DFT results

According to HSE06, the neutral Hᵢ defect in AuK₅O₂Pt (P4/mmm, No. 123) (36-atom cell, from the pure elements) (remark: doubtful: it includes the strain energy of another functional's geometry) has a formation energy of 0.48 eV.

According to r2SCAN+SOC, the neutral V_Hf defect (next to 2 Al and 8 Ge) in AlGe₇Hf₄ (C2, No. 5) (48-atom cell, from the pure elements) (remark: doubtful: it includes the strain energy of another functional's geometry) has a formation energy of 2.72 eV.

At the PET-OMAD-S (machine-learned potential) level, the neutral Nb_Ta defect (site 1 of 2) in ordered TiTa₀.₇₅Nb₀.₂₅C₂ (P1̄, No. 2) (32-atom cell, from the pure elements) shows a formation energy of 0.23 eV.

According to r2SCAN+D4, the neutral V_As defect in AsK₂Li (Cmcm, No. 63) (32-atom cell, from the pure elements) (remark: doubtful) has a formation energy of 3.68 eV.

According to PET-OMAD-S+D3(BJ) (machine-learned potential), a neutral As vacancy (site 1 of 3) in In4GaAs5 (I-4m2) (30-atom cell, from the pure elements) has a formation energy of 2.02 eV.

At the r2SCAN level, a neutral Mg-on-Cu antisite (6-fold site) in MgCu2O4 (Imma) (28-atom cell, from the pure elements) (remark: doubtful) shows a formation energy of -3.50 eV.

According to r2SCAN+D3(BJ), the neutral V_Ga defect (11-fold site) in Ga₅YZn (P4/mmm, No. 123) (28-atom cell, from the pure elements) has a formation energy of 0.37 eV.

According to r2SCAN, the neutral Hg_Sn defect in Cu₂HgSe₃SnTe (Cm, No. 8) (32-atom cell, from the pure elements) has a formation energy of 0.93 eV.

At the r2SCAN level, the neutral V_S defect (site 5 of 5) in ordered Cd₀.₆₂₅Zn₀.₃₇₅S₀.₈₇₅Te₀.₁₂₅ (Cm, No. 8) (32-atom cell, from the pure elements) shows a formation energy of 2.88 eV.

According to PET-OMat-S (machine-learned potential), the neutral V_S defect (site 3 of 3) in S₅SeZn₆ (C2, No. 5) (36-atom cell, from the pure elements) has a formation energy of 3.49 eV.

At the r2SCAN+rVV10 level, the neutral V_In defect (next to 3 P and 1 Sb) in ordered InP₀.₅As₀.₂₅Sb₀.₂₅ (P3m1, No. 156) (32-atom cell, from the pure elements) (remark: doubtful) shows a formation energy of 3.39 eV.

According to SevenNet-l3i5 (machine-learned potential), the neutral V_Mg defect in F₆Mg₂Pb (P3̄1m, No. 162) (27-atom cell, from the pure elements) has a formation energy of 9.82 eV.

According to LDA, a neutral Sn-on-Zn antisite (site 2 of 2) in Ag6Zn6Sn (C2/m) (26-atom cell, from the pure elements) (remark: doubtful: it includes the strain energy of another functional's geometry) has a formation energy of 0.58 eV.

At the AM05 level, a neutral Sb vacancy (4-fold site) in HfZr2Pt4Sb4 (I-42m) (33-atom cell, from the pure elements) (remark: doubtful: it includes the strain energy of another functional's geometry) shows a formation energy of 4.33 eV.

At the LDA level, a neutral H interstitial in AuSb2F12 (P-1) (30-atom cell, from the pure elements) (remark: doubtful: it includes the strain energy of another functional's geometry) shows a formation energy of -2.04 eV.

According to MS1, a neutral Ga vacancy in MgAu8Ga2 (P-1) (33-atom cell, from the pure elements) (remark: doubtful: it includes the strain energy of another functional's geometry) has a formation energy of 0.88 eV.

According to PBEsol, the neutral V_Rb defect in AgF₆PdRb₂ (I4/mmm, No. 139) (30-atom cell, from the pure elements) has a formation energy of 3.75 eV.

According to vdW-DF2, the neutral In_Ti defect (6-fold site) in InN₂Ti₃ (P6₃/mmc, No. 194) (48-atom cell, from the pure elements) (remark: doubtful: it includes the strain energy of another functional's geometry) has a formation energy of 7.43 eV.

At the PBEsol level, the neutral Zrᵢ defect in N₄NbZr₄ (I4/m, No. 87) (36-atom cell, from the pure elements) shows a formation energy of 8.34 eV.

At the r2SCAN level, the neutral Al_Ni defect in Al₂Au₃NiZr₂ (P3m1, No. 156) (32-atom cell, from the pure elements) shows a formation energy of 0.78 eV.

According to WC, the neutral Mg_Zn defect (site 1 of 2) in Cd₄MgTe₇Zn₂ (Imm2, No. 44) (28-atom cell, from the pure elements) (remark: doubtful: it includes the strain energy of another functional's geometry) has a formation energy of -1.15 eV.

According to r2SCAN, the neutral Rh_Ir defect in IrRh₃ (Pmmm, No. 47) (32-atom cell, Ir-rich) has a formation energy of 0.06 eV.

At the MACE-MPA-0 (machine-learned potential) level, the neutral V_Ba defect in AlBaSi₂Zn (I4̄m2, No. 119) (25-atom cell, from the pure elements) (remark: doubtful: it relaxed to a cell whose proportions differ from the given one's by over 8%) shows a formation energy of 2.44 eV.

At the r2SCAN level, the neutral V_As defect (site 3 of 5) in As₅Ga₂In₄P (Pm, No. 6) (24-atom cell, from the pure elements) shows a formation energy of 2.75 eV.

At the PBEsol level, the neutral V_Sb defect (site 1 of 7) in ordered In₀.₁₂₅Ga₀.₈₇₅P₀.₁₂₅Sb₀.₈₇₅ (Cm, No. 8) (32-atom cell, from the pure elements) (remark: doubtful: it relaxed to a cell whose proportions differ from the given one's by over 8%) shows a formation energy of 2.16 eV.

According to SevenNet-l3i5 (machine-learned potential), the neutral V_Li defect in Li₃TaO₄ (trilithium tantalate) (I4̄3m, No. 217) (32-atom cell, from the pure elements) has a formation energy of 4.22 eV.

At the SCAN+rVV10 level, the neutral B_As defect in AlAsB₂P₂ (Cmc2₁, No. 36) (72-atom cell, from the pure elements) (remark: doubtful: it includes the strain energy of another functional's geometry) shows a formation energy of 2.26 eV.

According to optB86b-vdW, the neutral V_Ti defect (4-fold site) in Ge₂Ti₃ (P4/mbm, No. 127) (30-atom cell, Ge-rich) (remark: doubtful: it includes the strain energy of another functional's geometry) has a formation energy of 1.65 eV.

At the PBEsol level, the neutral Si_C defect in CSi₆Sn (P1, No. 1) (32-atom cell, from the pure elements) shows a formation energy of -0.71 eV.

According to SCAN+rVV10, the neutral Cᵢ defect in Fe₃Sn₇ (Im3̄m, No. 229) (40-atom cell, Sn-rich) (remark: doubtful: it includes the strain energy of another functional's geometry) has a formation energy of 2.45 eV.

According to r2SCAN, the neutral V_In defect in InSnZr (Cmcm, No. 63) (36-atom cell, from the pure elements) has a formation energy of 1.29 eV.

According to PBEsol, the neutral Hᵢ defect in InNi₅Te (P4/mmm, No. 123) (28-atom cell, from the pure elements) has a formation energy of -0.13 eV.